Q: What does r2SCAN+D3(BJ) give for HfPt3S3Se5 [Pm]?
A: The Hf-site bond length averaged over the 6 nearest neighbours is 2.610 angstrom.

Task: estimate the DFT (r2SCAN) result for CaHfSi2O7 [C2].
Answer: Hf-site bond length averaged over the 6 nearest neighbours 2.084 angstrom

Q: What does r2SCAN+rVV10 give for ZrHfSe4 [C2/m]?
A: The Hf-site bond length averaged over the 6 nearest neighbours is 2.670 angstrom.